DFT-PBEsol run on vacancy-ordered double perovskite potassium hexachlorostannate (#225) finished: incompressibility = 15 GPa; vs experiment: bulk modulus 14.3 GPa
MACE-MPA-0 (machine-learned potential) run on monoclinic MnRh₂TeO₈ (#10) (remark: doubtful) finished: incompressibility = 147 GPa
SevenNet-0 (machine-learned potential) run on Zr4AuIn3 (P4/mmm) finished: incompressibility = 103 GPa
DFT-PBEsol run on tetragonal PtAgRu₆ (#123) finished: incompressibility = 299 GPa
DFT-PBEsol run on tetragonal Ti₂ZnGa (#123) finished: incompressibility = 127 GPa
MACE-MPA-0 (machine-learned potential) run on orthorhombic MoWAl₂Co₄ (#38) finished: incompressibility = 187 GPa
DFT-PBEsol run on monoclinic CaPdGa (#14) finished: incompressibility = 64 GPa
DFT-PBEsol run on cubic Y₃ZrO (#221) finished: incompressibility = 81 GPa
MACE-MPA-0 (machine-learned potential) run on Zn5Cu (P4/mmm) (remark: doubtful: the cell is unstable against strain in DFT) finished: incompressibility = 73 GPa
MACE-MPA-0 (machine-learned potential) run on MnCoPd2Cu8 (I4mm) finished: incompressibility = 134 GPa
GAM run on trigonal NaAg₂TlSe₂ (#164) finished: incompressibility = 24 GPa
SevenNet-l3i5 (machine-learned potential) run on orthorhombic Fe₄Co₄PtNi (#38) finished: incompressibility = 226 GPa
rVV10 run on monoclinic C₂₀H₁₂As₄S₄ (#15) finished: incompressibility = 11 GPa
hybrid DFT (HSE06) run on tetragonal Ti₂Cu₂WRu₃ (#99) finished: incompressibility = 215 GPa
MACE-MPA-0 (machine-learned potential) run on tetragonal WPd₈ (#139), on the lattice of WRu8 finished: incompressibility = 275 GPa
PET-MAD-S 1.6 (machine-learned potential) run on monoclinic CaPb₂Te₃ (#15) finished: incompressibility = 39 GPa
DFT-PBEsol run on monoclinic KTlGe₂H₆ (#6) finished: incompressibility = 13 GPa
SevenNet-l3i5 (machine-learned potential) run on orthorhombic HfRhGa (#62) finished: incompressibility = 127 GPa
BLYP run on LaTlSeTe (R3m) finished: incompressibility = 23 GPa
DFT-PBEsol run on Ag6CdGa (P4/mmm), on the lattice of Ag6ZnGa finished: incompressibility = 137 GPa
DFT (r2SCAN) run on Mo2IrCo (P4/mmm) finished: incompressibility = 302 GPa
DFT-PBEsol run on tetragonal ScMnGe (#139) finished: incompressibility = 115 GPa
MACE-MPA-0 (machine-learned potential) run on tetragonal Hg₂SnGeP₄ (#82) finished: incompressibility = 66 GPa
DFT (r2SCAN) run on tetragonal Pt₂CuAl₄ (#139), on the lattice of Co2CuAl4 finished: incompressibility = 223 GPa